Compound; System; Method; Remark; Result
unsupported (101) nanosheet comprising 4 cationic layers of orthorhombic Pca21-Hf0.5Zr0.5O2; polar c axis, layer-by-layer Hf/Zr ordering, OH⁻ and H⁺ adsorbed on the positive and negative faces respectively, each at 1 per 37 Å²; HSE06 on r2SCAN+rVV10 geometries; "this method missed its lab check; sensitive to the arrangement of H; the k-mesh can miss a band edge"; "ionisation potential from the bulk valence band maximum at the positively polarised face 6.92 eV; ionisation energy from the bulk band edge (polarisation's negative face) 7.07 eV"
unsupported (101) nanosheet comprising 5 cationic layers of t-HfO2 (P42/nmc); indexing cell 3.6 Å × 3.6 Å × 5.2 Å, HCl uptake of 3 per 45 Å² per side; one-shot HSE06 on r2SCAN+rVV10 orbitals and geometries; "this method missed its lab check; it may have no barrier to the lower form; some molecules are loosely bound and turn easily; sensitive to the arrangement of H; only metastable; the k-mesh can miss a band edge"; ionisation potential from the bulk valence band maximum averaged over the two faces 9.22 eV
a free-standing (111) film of 5 cation layers cut from polar orthorhombic (Pca21) ZrO2; polar axis c, with 1 × (O replaced by N on the positive face and H⁺ added on the negative face) per 46 Å² cell; one-shot HSE06 on r2SCAN+rVV10 orbitals and geometries; "this method missed its lab check; sensitive to the arrangement of H; the k-mesh can miss a band edge"; "ionisation potential from the bulk valence band maximum at the positively polarised face 7.59 eV; ionisation energy from the bulk band edge (polarisation's negative face) 7.18 eV"